BaScIrO6 (P312), neutral Ir interstitial, 27-atom cell, from the pure elements by MACE-MPA-0 (machine-learned potential) => E_f -0.5 eV
CaF2 (Fm-3m), Mn atom occupying a Ca lattice site, 1 in every 8 substituted by LDA => total spin moment per cell 5 Bohr magnetons, largest atomic spin magnetic moment 4.521 Bohr magnetons
ZrVO4 (P2/c), neutral vacant Zr site, 24-atom supercell, referenced to the pure elements by vdW-DF-cx (remark: doubtful: it includes the strain energy of another functional's geometry) => E_f 7.5 eV
(100) CePtSi surface (I41md), film 4.1 angstroms in thickness by r²SCAN => DOS within ~0.2 eV of EF 2.244 states/eV per atom
Hf2PbC (P63/mmc), (11-20) surface, 8.3 Å film by HSE12s => theoretical Eg 0.0 eV
(10-10) Ag5Cu4 surface (P31m), film 16.5 angstroms in thickness by r²SCAN => average nearest-neighbor distance 2.578 Å, height difference between the highest and lowest nuclei in the film 15.47 Å, closest atom–atom distance 2.403 Å
AuIn2 (Fm-3m), W substituting for Au, 1 in 8 by r²SCAN => unit-cell parameter a 6.561 Å, average of the 8 shortest interatomic distances from the doping site 2.789 Å, change in average atomic volume -0.578 %
(100) ZnAlNO surface (Pca21), film 5.5 angstroms in thickness by PBEsol => ionisation energy 5.5 eV